DFT (r2SCAN) run on a-InGaO (In:Ga = 2:1), O atom (bonded to 2 In and 1 Ga; to 3 In and 1 Ga without the defect; 2.75 Å from the defect) at an O vacancy (charge +2; the missing O was bonded to 2 In and 1 Ga; nearest metals Ga at 2.0 Å, In at 2.0 Å, In at 2.5 Å, In at 3.4 Å and In at 3.4 Å) (remark: not checked against measurements; a learned potential made the glass; without the cell's charged background, about 0.2 eV higher per unit of positive charge; with the core hole its sign may differ) finished: O 1s binding energy shift in the initial-state approximation, relative to the O mean in the pristine film = -0.16 eV, initial-state O 1s core-level binding energy shift relative to the same atom in the defect-free structure = 0.58 eV
r²SCAN + T-matrix run on 4H-carborundum, I_C, polytype 4H, h site of the C sublattice, defect charge +3 (remark: not checked against measurements; the defect's scattering is probably a little low; a charged defect's resonance can depend on the cell's size) finished: minimum resonant phonon-scattering frequency, sharp or broad, from the phase shifts δ(ω) = 4.1 THz
harmonic transition-state theory on optB88-vdW//rev-vdW-DF2 run on reaction Ru(dmbd)(CO)3* → Ru(CO)3* + dmbd* on Ru(10-15) precovered with 1.2 dmbd per nm², 1.69 nm² cell, dmbd: 2,3-dimethylbutadiene (remark: the same calculation in rev-vdW-DF2 missed its lab check on clean surfaces' barriers; may be too fast, as any rise to the separated fragments isn't counted) finished: log10 of the reactive sticking probability at 300 °C, assuming no blocking by the layer = 0.0
DFT (r2SCAN) run on amorphous multicomponent oxide with In, Ga and Zn cations in a mole ratio of 3:1:1, 11 non-hydroxyl O atoms (those within 4 Å of the defect) at interstitial H (charge +1; as a hydroxyl; nearest metals Ga at 2.4 Å, Zn at 2.4 Å, Zn at 2.7 Å, In at 3.0 Å and In at 3.2 Å) (remark: not checked against measurements; a learned potential made the glass; without the cell's charged background, about 0.2 eV higher per unit of positive charge) finished: average initial-state O 1s BE shift vs. the same atoms in the defect-free cell = 0.17 eV
HISS run on bixbyite indium sesquioxide, Y_In, In site surrounded by 6 O atoms averaging 2.19 Å away, m_tot(q = +1) = 1 μB, m_tot(q = 0) = 0 μB (remark: the host also self-traps holes; from an extrapolated curve; such barriers missed their lab check, and real ones can be far lower) finished: classical barrier for hole capture at charge state 0 (configuration-coordinate diagram) = 0.08 eV, activation barrier for capture of a hole at charge 0, Marcus model = 0.10 eV
LAK on r²SCAN geometries run on amorphous In-Ga-Zn oxide (In:Ga:Zn = 1:2:1), In atom (bonded to 5 O; 3.01 Å from the defect) at interstitial H (charge -1; as H on metal; nearest metals Ga at 1.6 Å, Zn at 2.6 Å, Ga at 2.8 Å, Zn at 2.9 Å and In at 3.0 Å) (remark: such values missed their lab check, which had only other elements; a learned potential made the glass; usually not the lowest form at this charge; includes a lasting rearrangement of the glass) finished: C_Q (e²qQ/h) of ¹¹⁵In = 439 MHz
DFT (r2SCAN) run on Si-site P at the (101) twin boundary in the C54 phase of TiSi2, substituted atom: Si, distance to boundary plane: 2.1 Å, area per solute: 0.80 nm², axis convention: a < b < c (remark: not checked against measurements) finished: solute binding energy relative to a substitutional site in bulk TiSi2, negative if bound = 0.14 eV
RPBE//rev-vdW-DF2 run on Rh(acac)3 adsorbed on Rh(111) precovered with 15.9 Zn per nm², 1.57 nm² cell, acac: acetylacetonate (remark: the same calculation in rev-vdW-DF2 missed its lab check on clean surfaces; it binds differently on the clean surface) finished: change in E_ads with respect to the pristine surface (positive = less strongly bound) = -1.26 eV
DFT (r2SCAN) run on a-InGaO (In:Ga = 1:2), O atom (bonded to 2 In and 1 Ga; 2.42 Å from the defect) at interstitial H (charge -1; as a hydroxyl; nearest metals Ga at 2.4 Å, Ga at 2.6 Å, In at 2.7 Å, Ga at 2.9 Å and In at 2.9 Å) (remark: not checked against measurements; a learned potential made the glass; metals trap two of the electrons, and in HSE06 such forms are almost never as stable as charge +1; includes a lasting rearrangement of the glass; without the cell's charged background, about 0.2 eV higher per unit of positive charge; with the core hole its sign may differ) finished: O 1s binding energy shift in the initial-state approximation, relative to the O mean in the pristine film = -0.33 eV, initial-state O 1s core-level binding energy shift relative to the same atom in the defect-free structure = 0.38 eV
r²SCAN on r²SCAN+rVV10 geometries run on Mn-doped 2H-MoSe2 (P63/mmc) with 4.17% of Mo sites substituted (6.7×10²⁰ cm⁻³), bulk layered material, dopants in the neutral charge state, periodically repeated, pristine-host r2SCAN+rVV10 cell, C2v (mm2) point symmetry at the dopant site, without SOC (remark: not checked against measurements) finished: calculated band gap Eg of the undoped host = 0.998 eV
DFT (r2SCAN) run on amorphous In-Zn oxide (In:Zn = 5:1), O atom (bonded to 3 In; to 4 In without the defect; 2.90 Å from the defect) at an O vacancy (charge +2; the missing O was bonded to 2 In and 1 Zn; nearest metals Zn at 2.1 Å, In at 2.5 Å, In at 2.5 Å, Zn at 2.6 Å and In at 3.4 Å) (remark: not checked against measurements; a learned potential made the glass; without the cell's charged background, about 0.2 eV higher per unit of positive charge; with the core hole its sign may differ) finished: O 1s binding energy shift in the initial-state approximation, relative to the O mean in the pristine film = -0.26 eV, initial-state O 1s core-level binding energy shift relative to the same atom in the defect-free structure = 0.00 eV
r²SCAN+rVV10 run on hydroxylated (-111) surface of monoclinic ZrO2 with 4.5 bridging OH groups per nm², C atom (bonded to 3 H and C; one of 2 alike) of intact adsorbed Ru(EtCp)2, adsorption density 0.75 nm⁻² finished: d_C-H = 1.09 angstrom, bond length d(C-C) = 1.52 angstrom, vertical offset Δz from the highest non-H atom of the pre-adsorption surface = 4.1 angstrom
PBEsol on r²SCAN geometries run on TiSi (Pnma), Pt migration by the vacancy mechanism, on Ti's site, paired with a vacancy of Ti, axes b < c < a (remark: not checked against measurements) finished: vacancy–solute binding energy, positive for attraction = 0.51 eV
optB88-vdW//rev-vdW-DF2 run on RuCl2(CO)3 adsorbed on Ru/Si-terminated CsCl-type RuSi(110) precovered with 5.1 Cl per nm², 0.97 nm² cell (remark: the same calculation in rev-vdW-DF2 missed its lab check on clean surfaces; the surface itself rearranges; an adsorbed state may be short-lived) finished: ΔE_ads (negative for stable adsorption) = -2.26 eV, change in E_ads with respect to the pristine surface (positive = less strongly bound) = 0.84 eV
PBE0-D3(BJ)//ωB97X-D3(BJ) run on the gas-phase protolysis Ir(hfac)(CO)2 + N2H4 → Ir(NH2NH)(CO)2 + Hhfac, Hhfac: hexafluoroacetylacetone (enol), hfac: hexafluoroacetylacetonate (remark: the same calculation in ωB97M-V missed its lab check on transition metals' reaction enthalpies) finished: ΔH_rxn at 298 K = 71.5 kJ mol⁻¹
DFT (PBEsol) run on Be-Hf co-doped wurtzite GaN with 25% Be and 25% Hf on the cation sites, zero external stress, single Ga24Be12Hf12N48 SQS cell, lowest-lying free (unconstrained) switching path found, 48-f.u. cell (remark: not checked against measurements) finished: polarization reversal barrier = 61.8 meV per formula unit